First-principles data

crystal, space group, system, functional, density of states within about 0.4 eV of the Fermi energy [states/eV per atom]
SnGe15, "P-42m, tetragonal", "indium replacing germanium (site 1 of 6), 6.67% In", r2SCAN+SOC, 0.145
Hf3Zr2S8Te2, "P-3m1, trigonal", "neutral sulfur-on-tellurium antisite, 45-atom cell", HISS, 0.136
germanium selenide, "Amm2, orthorhombic", -, LDA, 0.114
Sc8As4S3, "C2/m, monoclinic", -, PBEsol, 0.404